compound & case & method & d(Ga–As) at the TS (bond formed) [Å] & d(C–Al) at the TS (bond formed) [Å] & transition-state interatomic distance of the Ga–C bond broken in the reaction [Å] & lower-bound estimate of the transition structure's imaginary frequency [1/cm] \\
\hline
clean AlAs(110) & reaction Ga(C2H5)3(g) → Ga(C2H5)2* + C2H5* (dissociative adsorption; Ga(C2H5)2 goes to the As atom and C2H5 to the Al atom) at two bonded surface atoms (bare Al and bare As), 1.36 nm² cell & r2SCAN+rVV10 & 2.48 & 2.04 & 2.58 & 37 \\